Calculated properties

At the PBEsol ΔSCF on r2SCAN geometries level, C on Ge's site next to interstitial H in diamond-cubic Ge [Fd-3m] (at the measured lattice, charge -1, atom: Ge with 3 Ge at 2.47 Å and 1 C at 3.17 Å, 2.1 Å from the defect) (remark: such values missed their lab check; one k-point can split like atoms by about 0.3 eV) shows a Ge 2p core-level shift relative to the perfect crystal of -0.88 eV.